First-principles data

Co at the Ru(0001)/O-terminated α-quartz SiO₂(0001) coincidence interface, 0.82 nm² of interface per solute atom, surface cell ratio 13:4, relative rotation 13.9°, residual SiO₂ strain -0.9% / -0.9% by RPBE (remark: not checked against measurements; an idealized interface, with no sites tried inside the SiO2) → segregation energy from a substitutional site in bulk Ru (negative if bound) (most stable site) -0.45 eV
gaseous HCOOH, name: formic acid by r2SCAN-D4//ωB97X-D3(BJ) → adiabatic ionization energy 10.99 eV
a shorted capacitor of polar (Pca21) Hf0.5Zr0.5O2 (001) between Co-ended CoSi2(001) electrodes, 8 cation planes thick, ordered alloy, fluorite-type CoSi2 strained to fit the film, abrupt single-domain model, polarization counted from cubic fluorite, polarized from bottom to top, with one O moved from the film's outermost layer into the electrode at the bottom interface, one per 53 Å², neutral cell by r2SCAN+rVV10 (remark: not checked against measurements; the electrode is strained by up to 5.1%) → distance from the moved O to the nearest O (after relaxation) 2.50 Å, distance from the moved O to the nearest Co (after relaxation) 1.82 Å
Si substituting for Ru at the metastable form of the coincidence interface of RuAl(110) with O-terminated α-quartz SiO2(0001), substituting on the most open Ru site, one solute atom per 1.26 nm², matched at 10:6 surface cells, rotated by 0°, SiO₂ strained by 1.1% and -1% by r2SCAN (remark: not checked against measurements; an idealized interface, with no sites tried inside the SiO2; the partner has distorted; the clean interface may be only metastable; may not be fully relaxed; the host has moments that may be an artifact; the interface was relaxed in a higher electronic state) → segregation energy from a substitutional site in bulk RuAl (negative if bound) -2.96 eV
a-InGaZnO₄ cooled at a rate of 3 × 10¹² K/s, O atom (of a hydroxyl; neighbours Ga at 1.84 Å (which has 4 O), In at 2.12 Å (5 O); H at 1.004 Å; 1.0 Å from the defect) at interstitial H (charge +1; as a hydroxyl; nearest metals Ga at 2.4 Å, In at 2.6 Å, Zn at 2.7 Å, Zn at 2.7 Å and Ga at 2.9 Å) by r2SCAN (remark: such values missed their lab check; a learned potential made the glass; the sign means little, as η is near 1) → quadrupole coupling C_Q of ¹⁷O 5.50 MHz, field-gradient asymmetry η 0.80
amorphous indium-gallium oxide (1:5 In:Ga), O atom (bonded to 4 Ga; 3.89 Å from the defect) at an O vacancy (charge +2; the missing O was bonded to 2 In and 2 Ga; nearest metals Ga at 2.0 Å, In at 2.4 Å, In at 3.0 Å, Ga at 3.1 Å and In at 3.3 Å) by LAK on r2SCAN geometries (remark: such values missed their lab check; a learned potential made the glass; includes a lasting rearrangement of the glass; the sign means little, as η is near 1) → quadrupole coupling C_Q of ¹⁷O -1.94 MHz
Si(100)-(2×1):H, one H per surface dimer atom, reaction Si-H* + BCl3 → Si-BCl2* + HCl (ligand exchange on a hydrogen-ended surface), slab model with a 1.18 nm² lateral cell by r2SCAN+rVV10 (remark: not checked against measurements) → adsorption energy before reaction (negative if bound) -0.26 eV, reaction energy (from the separated reactants to the separated products) 0.59 eV, reaction energy (from the separated reactants to the adsorbed products, before desorption) 0.40 eV, desorption energy of the gaseous product 0.18 eV
Ni5Al3 in Cmmm, antisite disorder, long-range order parameter 0.76, where 1 is ordered and 0 random by PBEsol (remark: a cell changed shape, which a film might not allow) → shortest distance from Al to the nearest Al 2.47 Å, shortest distance from Al to the nearest Ni 2.29 Å, shortest distance from Ni to the nearest Ni 2.38 Å
C in Fd-3m, Ru on C's site, neutral by HSE06 (partly with r2SCAN force constants) + T-matrix and Boltzmann transport (remark: the same calculation in r2SCAN missed its lab check; from a small supercell, whose images affect the defect strongly) → lattice thermal conductivity at 300 K (1e17 defects/cm³) 2580 W/(m K), lattice thermal conductivity at 300 K (1e18 defects/cm³) 2400 W/(m K), lattice thermal conductivity at 300 K (1e19 defects/cm³) 1690 W/(m K), lattice thermal conductivity at 300 K (1e20 defects/cm³) 582 W/(m K)
rock-salt MgO supercell with 1 of its 16 Mg atoms replaced by Be, (001) film at +2% biaxial strain, space group Cm, pseudocubic axes a ≤ b, single domain at 0 K and fixed strain by LDA (remark: not checked against measurements; r2SCAN+rVV10 misses the rise in permittivity seen in real (Be,Mg)O films) → permittivity between fields of ±1 MV/cm (normal to the film) 8.79, polarization induced by 1 MV/cm (normal to the film, in the stiffer sense) 0.69 μC/cm², energy density stored at 1 MV/cm (normal to the film, in the stiffer sense) 0.34 J/cm³
tetragonal rutile stannic oxide, copper at an interstitial site by r2SCAN with HSE06 band edges (remark: a lower state may be missing) → lowest stable charge 0.00 e
β-gallium(III) oxide, defect pair of silicon on the gallium site and hydrogen at an interstitial site, defect charge 0, Ga site with CN = 4, host d(Ga–O) = 1.84–1.87 Å by r2SCAN (remark: such values missed their lab check, which had only other elements) → initial-state Ga 2p binding-energy shift from the perfect crystal (one atom 4.2 Å from the defect's centre) 0.18 eV